Computed values

- cubic Y2O3, vanadium at the Y position, Y sublattice position coordinated by 6 O atoms, mean separation 2.28 Å, total spin magnetization 0 μB (charge state +2), 1 μB (charge state +1): DD-r²SCAN ε(2+/+) − Ev 2.34 eV, Ec − ε(2+/+) 4.48 eV
- an extra Co atom in amorphous Sc2O3, mean over cells' lowest sites: r²SCAN+rVV10 on r²SCAN geometries (remark: not checked against measurements; a learned potential made the glass) ε(3+/2+) − Ev 1.33 eV, ε(2+/+) − Ev 2.39 eV, ε(+/0) − Ev 3.33 eV, ε(0/-) − Ev 3.86 eV
- zinc-blende ZnSe (F-43m), As on Se's site, in its lowest form at each charge: hybrid DFT (HSE06) (remark: not checked against measurements) ε(0/-) − Ev 0.58 eV, dε(0/-1)/dP, referenced to the VBM -10 meV/GPa, rate of change with pressure of EC − ET for the (0/-1) level 82 meV/GPa; vs lab value: ZnSe (F-43m): defect level above the valence band 110 meV, or 0.11 eV (for As, acceptor)
- wurtzite GaN, Zn at the Ga position paired with a Ga vacancy (Zn_Ga–V_Ga), overall spin moment 0 μB when the defect charge is 0, 1 μB when it is -1, metastable arrangement when it is -1: HISS (remark: the same atoms are lower as another defect; this method missed its lab check) ε(0/-) − Ev 2.39 eV, Ec − ε(0/-) 1.67 eV